DFT results

cubic Mg2Sn was studied in PBEsol, where its polycrystalline shear modulus in the Voigt-Reuss-Hill approximation equals 28.35 GPa, its Young's modulus (Voigt–Reuss–Hill average) equals 70.13 GPa, its single-crystal elastic constant C11 equals 76.88 GPa, its single-crystal elastic constant C12 equals 28.17 GPa, its single-crystal elastic constant C44 equals 31.38 GPa and its ν_VRH equals 0.237. Experiment gives Mg2Sn (Fm-3m) a shear modulus of 34.2 GPa (Voigt average from measured stiffnesses), a C11 of 82.4 GPa (300 K), a C12 of 20.8 GPa and a C44 of 36.6 GPa (300 K).

Within PW91, ω-Ta in P6/mmm (remark: doubtful: it includes the strain energy of another functional's geometry) is found to have a ΔE vs. BCC of 224.0 meV/atom.

Zr2TiSiO8 in I-4m2 (-2% biaxial strain in the (001) plane) was studied in rigid-ion Morse (force field), where its volume per atom equals 11.3 Å^3/atom.

HfN in P6_3/mmc (at 5 GPa) was studied in PBEsol, where its lowest ω_opt(Γ) (< 0 if imaginary) equals 136.8 cm-1.